{"formula": "Ba₃CaRe₂N₆ (barium calcium rhenium nitride)", "sg": "P3̄m1", "xc": "r²SCAN shifted to the HSE06 gap", "refractive index extrapolated to infinite wavelength": 2.30, "electronic contribution to the dielectric constant": 5.31, "refractive index at 589 nm": 2.43, "birefringence in the long-wavelength limit": 0.101, "birefringence at 589 nm": 0.080, "direct absorption onset at α = 1 μm⁻¹ [eV]": 3.04}
{"formula": "V9Ir", "sg": "C2/m", "xc": "r²SCAN", "bulk resistivity times mean free path along the axis where the product is largest [×10⁻¹⁶ Ω m²]": 8.35}
{"formula": "LaAg2F6", "sg": "C2/m", "xc": "r²SCAN", "⟨q_Bader⟩(Ag) [e]": 1.00, "⟨q_Bader⟩(La) [e]": 2.43, "⟨q_Bader⟩(F) [e]": -0.74}
{"formula": "CeCuSi (cerium copper silicide)", "sg": "P6₃/mmc", "xc": "r²SCAN", "optical dielectric constant (real part, 633 nm)": 0.72, "dielectric loss factor ε″ at 633 nm wavelength": 16}